## TaNbO5 (Cm)
WC results
remark: doubtful: it includes the strain energy of another functional's geometry
formation energy: -2.68 eV/atom

## Ag1 In1 Mg1 S1 Se2 (Cm, no. 8)
PET-OMat-S (machine-learned potential) results
formation energy: -0.70 eV/atom

## Mg4Y5Zn (P4/mmm)
HSE results
remark: doubtful: it includes the strain energy of another functional's geometry
formation energy: -0.19 eV/atom

## Sn2GeTe3Se (Cm)
GGA-PBEsol results
formation energy: -0.19 eV/atom

## Ta2MoAl8Ni (P3m1)
LAK results
remark: doubtful: it includes the strain energy of another functional's geometry
formation energy: -0.32 eV/atom

## Bi1 Sb3 Se4 Te2 (Cm, no. 8)
r2SCAN+D3(BJ) results
formation energy: -0.23 eV/atom

## Cu1 Ni2 Sn4 (R-3m, no. 166)
GGA-PBEsol results
formation energy: -0.21 eV/atom

## Mo2 V5 (C2/m, no. 12)
vdW-DF2 results
remark: doubtful: it includes the strain energy of another functional's geometry
formation energy: -0.03 eV/atom